First-principles data

r2SCAN predicts that As1 Be1 P1 Si1 [Cc] has an orientation-averaged linear CTE (100 K) of 0.9 ×10⁻⁶ K⁻¹, an orientation-averaged linear CTE (200 K) of 3.4 ×10⁻⁶ K⁻¹, an orientation-averaged linear CTE (300 K) of 5.0 ×10⁻⁶ K⁻¹, an orientation-averaged linear CTE (400 K) of 5.9 ×10⁻⁶ K⁻¹, an orientation-averaged linear CTE (500 K) of 6.3 ×10⁻⁶ K⁻¹ and an orientation-averaged linear CTE (700 K) of 6.8 ×10⁻⁶ K⁻¹.

r²SCAN+rVV10 predicts that Al1 In1 Sb2 [I-42d] has an orientation-averaged linear CTE (1000 K) of 5.6 ×10⁻⁶ K⁻¹ and an orientation-averaged linear CTE (1300 K) of 5.6 ×10⁻⁶ K⁻¹.

r²SCAN+rVV10 predicts that stannite Cu₂CdSiTe₄ [I-42m] has an orientation-averaged linear CTE (1300 K) of 9.3 ×10⁻⁶ K⁻¹.

r2SCAN gives Ti2AlC MAX phase [P63/mmc] an orientation-averaged linear CTE (100 K) of 2.6 ×10⁻⁶ K⁻¹, an orientation-averaged linear CTE (200 K) of 5.5 ×10⁻⁶ K⁻¹, an orientation-averaged linear CTE (300 K) of 6.8 ×10⁻⁶ K⁻¹, an orientation-averaged linear CTE (400 K) of 7.4 ×10⁻⁶ K⁻¹, an orientation-averaged linear CTE (500 K) of 7.8 ×10⁻⁶ K⁻¹ and an orientation-averaged linear CTE (700 K) of 8.1 ×10⁻⁶ K⁻¹. Experimentally, it has a linear thermal expansion coefficient of 9.62 10⁻⁶/K (ceramic).

r2SCAN gives Ba1 Ga4 O7 [P6₃/m] an orientation-averaged linear CTE (100 K) of 2.5 ×10⁻⁶ K⁻¹, an orientation-averaged linear CTE (200 K) of 4.8 ×10⁻⁶ K⁻¹, an orientation-averaged linear CTE (300 K) of 6.2 ×10⁻⁶ K⁻¹, an orientation-averaged linear CTE (400 K) of 7.0 ×10⁻⁶ K⁻¹, an orientation-averaged linear CTE (500 K) of 7.4 ×10⁻⁶ K⁻¹ and an orientation-averaged linear CTE (700 K) of 7.8 ×10⁻⁶ K⁻¹.

r2SCAN gives Ag1 Cd1 Cu1 S4 Si1 [I-4] an orientation-averaged linear CTE (100 K) of 3.5 ×10⁻⁶ K⁻¹, an orientation-averaged linear CTE (200 K) of 6.8 ×10⁻⁶ K⁻¹, an orientation-averaged linear CTE (300 K) of 8.0 ×10⁻⁶ K⁻¹, an orientation-averaged linear CTE (400 K) of 8.6 ×10⁻⁶ K⁻¹, an orientation-averaged linear CTE (500 K) of 8.8 ×10⁻⁶ K⁻¹ and an orientation-averaged linear CTE (700 K) of 9.1 ×10⁻⁶ K⁻¹.

r2SCAN gives chalcopyrite MgSiP2 [I-42d] an orientation-averaged linear CTE (100 K) of -0.1 ×10⁻⁶ K⁻¹, an orientation-averaged linear CTE (200 K) of 2.4 ×10⁻⁶ K⁻¹, an orientation-averaged linear CTE (300 K) of 3.8 ×10⁻⁶ K⁻¹, an orientation-averaged linear CTE (400 K) of 4.4 ×10⁻⁶ K⁻¹, an orientation-averaged linear CTE (500 K) of 4.8 ×10⁻⁶ K⁻¹ and an orientation-averaged linear CTE (700 K) of 5.1 ×10⁻⁶ K⁻¹.

r2SCAN gives C4 Fe1 Y2 [Ibam] an orientation-averaged linear CTE (1000 K) of 8.8 ×10⁻⁶ K⁻¹ and an orientation-averaged linear CTE (1300 K) of 8.9 ×10⁻⁶ K⁻¹.

r2SCAN predicts that Fe1 P1 Zr1 [Pnma] has an orientation-averaged linear CTE (1000 K) of 9.3 ×10⁻⁶ K⁻¹.

r²SCAN+U gives orthorhombic perovskite yttrium orthocobaltite an orientation-averaged linear CTE (100 K) of 2.0 ×10⁻⁶ K⁻¹, an orientation-averaged linear CTE (200 K) of 4.8 ×10⁻⁶ K⁻¹, an orientation-averaged linear CTE (300 K) of 6.5 ×10⁻⁶ K⁻¹, an orientation-averaged linear CTE (400 K) of 7.3 ×10⁻⁶ K⁻¹, an orientation-averaged linear CTE (500 K) of 7.8 ×10⁻⁶ K⁻¹ and an orientation-averaged linear CTE (700 K) of 8.3 ×10⁻⁶ K⁻¹.

r2SCAN gives B6 Ga3 Ni20 [Fm-3m] an orientation-averaged linear CTE (1000 K) of 11.8 ×10⁻⁶ K⁻¹ and an orientation-averaged linear CTE (1300 K) of 12.0 ×10⁻⁶ K⁻¹.

r2SCAN gives gallium(III) selenate (Ga₂(SeO₄)₃) [R-3] an orientation-averaged linear CTE (100 K) of 2.4 ×10⁻⁶ K⁻¹, an orientation-averaged linear CTE (200 K) of 5.7 ×10⁻⁶ K⁻¹, an orientation-averaged linear CTE (300 K) of 7.3 ×10⁻⁶ K⁻¹, an orientation-averaged linear CTE (400 K) of 8.2 ×10⁻⁶ K⁻¹, an orientation-averaged linear CTE (500 K) of 8.7 ×10⁻⁶ K⁻¹ and an orientation-averaged linear CTE (700 K) of 9.3 ×10⁻⁶ K⁻¹.

r2SCAN predicts that B2 MnNi [Pm-3m] has an orientation-averaged linear CTE (1000 K) of 9.6 ×10⁻⁶ K⁻¹ and an orientation-averaged linear CTE (1300 K) of 9.5 ×10⁻⁶ K⁻¹.

r2SCAN gives double perovskite Ba₂CaTeO₆ an orientation-averaged linear CTE (1000 K) of 12.2 ×10⁻⁶ K⁻¹ and an orientation-averaged linear CTE (1300 K) of 12.3 ×10⁻⁶ K⁻¹.

r2SCAN predicts that mullite-type Bi₂Al₄O₉ has an orientation-averaged linear CTE (1000 K) of 6.8 ×10⁻⁶ K⁻¹ and an orientation-averaged linear CTE (1300 K) of 6.9 ×10⁻⁶ K⁻¹.

r2SCAN gives rutile rhodium(IV) oxide an orientation-averaged linear CTE (100 K) of 0.8 ×10⁻⁶ K⁻¹, an orientation-averaged linear CTE (200 K) of 2.5 ×10⁻⁶ K⁻¹, an orientation-averaged linear CTE (300 K) of 3.9 ×10⁻⁶ K⁻¹, an orientation-averaged linear CTE (400 K) of 4.7 ×10⁻⁶ K⁻¹, an orientation-averaged linear CTE (500 K) of 5.2 ×10⁻⁶ K⁻¹ and an orientation-averaged linear CTE (700 K) of 5.5 ×10⁻⁶ K⁻¹.

r2SCAN predicts that gadolinium orthogallate (GdGaO₃) [Pnma] has an orientation-averaged linear CTE (1000 K) of 10.0 ×10⁻⁶ K⁻¹ and an orientation-averaged linear CTE (1300 K) of 10.1 ×10⁻⁶ K⁻¹.

r2SCAN gives In3 Rh1 [P4₂/mnm] an orientation-averaged linear CTE (1000 K) of 10.4 ×10⁻⁶ K⁻¹ and an orientation-averaged linear CTE (1300 K) of 10.5 ×10⁻⁶ K⁻¹.

r2SCAN gives FeB-type hafnium monosilicide [Pnma] an orientation-averaged linear CTE (1000 K) of 8.4 ×10⁻⁶ K⁻¹ and an orientation-averaged linear CTE (1300 K) of 8.5 ×10⁻⁶ K⁻¹.

r2SCAN gives La3 N6 V2 [I4/mmm] an orientation-averaged linear CTE (100 K) of 4.6 ×10⁻⁶ K⁻¹, an orientation-averaged linear CTE (200 K) of 7.6 ×10⁻⁶ K⁻¹, an orientation-averaged linear CTE (300 K) of 8.8 ×10⁻⁶ K⁻¹, an orientation-averaged linear CTE (400 K) of 9.4 ×10⁻⁶ K⁻¹, an orientation-averaged linear CTE (500 K) of 9.7 ×10⁻⁶ K⁻¹ and an orientation-averaged linear CTE (700 K) of 10.0 ×10⁻⁶ K⁻¹.

r2SCAN predicts that fcc aluminium has an orientation-averaged linear CTE (1000 K) of 19.1 ×10⁻⁶ K⁻¹.

r2SCAN predicts that NbGe2 [P6222] has an orientation-averaged linear CTE (1000 K) of 10.4 ×10⁻⁶ K⁻¹ and an orientation-averaged linear CTE (1300 K) of 10.5 ×10⁻⁶ K⁻¹.

r2SCAN gives lanthanum lutetium oxide (LaLuO₃) [Pnma] an orientation-averaged linear CTE (100 K) of 3.9 ×10⁻⁶ K⁻¹, an orientation-averaged linear CTE (200 K) of 6.3 ×10⁻⁶ K⁻¹, an orientation-averaged linear CTE (300 K) of 7.4 ×10⁻⁶ K⁻¹, an orientation-averaged linear CTE (400 K) of 8.0 ×10⁻⁶ K⁻¹, an orientation-averaged linear CTE (500 K) of 8.3 ×10⁻⁶ K⁻¹ and an orientation-averaged linear CTE (700 K) of 8.6 ×10⁻⁶ K⁻¹. In experiments on it, the linear thermal expansion coefficient is 4.1 10⁻⁶/K (perovskite, 298 to 1273 K, average over range).

r2SCAN predicts that N8 Ta1 Ti7 [Fm-3m] has an orientation-averaged linear CTE (100 K) of 2.9 ×10⁻⁶ K⁻¹, an orientation-averaged linear CTE (200 K) of 5.8 ×10⁻⁶ K⁻¹, an orientation-averaged linear CTE (300 K) of 7.4 ×10⁻⁶ K⁻¹, an orientation-averaged linear CTE (400 K) of 8.3 ×10⁻⁶ K⁻¹, an orientation-averaged linear CTE (500 K) of 8.7 ×10⁻⁶ K⁻¹ and an orientation-averaged linear CTE (700 K) of 9.2 ×10⁻⁶ K⁻¹.

r2SCAN gives Fe3Co4Al [P4/mmm] an orientation-averaged linear CTE (1000 K) of 9.4 ×10⁻⁶ K⁻¹ and an orientation-averaged linear CTE (1300 K) of 9.4 ×10⁻⁶ K⁻¹.

r2SCAN predicts that Cu2 Gd1 O4 [C2/c] has an orientation-averaged linear CTE (1000 K) of 8.6 ×10⁻⁶ K⁻¹ and an orientation-averaged linear CTE (1300 K) of 8.7 ×10⁻⁶ K⁻¹.

r²SCAN+rVV10 gives Be1 Ge1 Sb2 [I-42d] an orientation-averaged linear CTE (100 K) of 2.6 ×10⁻⁶ K⁻¹, an orientation-averaged linear CTE (200 K) of 5.2 ×10⁻⁶ K⁻¹, an orientation-averaged linear CTE (300 K) of 6.5 ×10⁻⁶ K⁻¹, an orientation-averaged linear CTE (400 K) of 7.1 ×10⁻⁶ K⁻¹, an orientation-averaged linear CTE (500 K) of 7.4 ×10⁻⁶ K⁻¹ and an orientation-averaged linear CTE (700 K) of 7.7 ×10⁻⁶ K⁻¹.

r2SCAN gives TiSn7O16 [Immm] an orientation-averaged linear CTE (100 K) of 0.9 ×10⁻⁶ K⁻¹, an orientation-averaged linear CTE (200 K) of 2.6 ×10⁻⁶ K⁻¹, an orientation-averaged linear CTE (300 K) of 3.9 ×10⁻⁶ K⁻¹, an orientation-averaged linear CTE (400 K) of 4.6 ×10⁻⁶ K⁻¹, an orientation-averaged linear CTE (500 K) of 5.0 ×10⁻⁶ K⁻¹ and an orientation-averaged linear CTE (700 K) of 5.5 ×10⁻⁶ K⁻¹.

r2SCAN predicts that C54 titanium digermanide has an orientation-averaged linear CTE (100 K) of 7.7 ×10⁻⁶ K⁻¹, an orientation-averaged linear CTE (200 K) of 11.4 ×10⁻⁶ K⁻¹, an orientation-averaged linear CTE (300 K) of 12.4 ×10⁻⁶ K⁻¹, an orientation-averaged linear CTE (400 K) of 12.9 ×10⁻⁶ K⁻¹, an orientation-averaged linear CTE (500 K) of 13.1 ×10⁻⁶ K⁻¹ and an orientation-averaged linear CTE (700 K) of 13.3 ×10⁻⁶ K⁻¹.

r2SCAN predicts that primitive tetragonal YRh₄B₄ has an orientation-averaged linear CTE (1000 K) of 9.6 ×10⁻⁶ K⁻¹ and an orientation-averaged linear CTE (1300 K) of 9.7 ×10⁻⁶ K⁻¹.

r²SCAN+rVV10 predicts that PbSnTe2 [R3m] has an orientation-averaged linear CTE (100 K) of 11.0 ×10⁻⁶ K⁻¹, an orientation-averaged linear CTE (200 K) of 11.6 ×10⁻⁶ K⁻¹, an orientation-averaged linear CTE (300 K) of 11.7 ×10⁻⁶ K⁻¹, an orientation-averaged linear CTE (400 K) of 11.7 ×10⁻⁶ K⁻¹, an orientation-averaged linear CTE (500 K) of 11.7 ×10⁻⁶ K⁻¹ and an orientation-averaged linear CTE (700 K) of 11.7 ×10⁻⁶ K⁻¹.

r2SCAN gives C1 Si7 [P-43m] an orientation-averaged linear CTE (1000 K) of 5.0 ×10⁻⁶ K⁻¹ and an orientation-averaged linear CTE (1300 K) of 5.1 ×10⁻⁶ K⁻¹.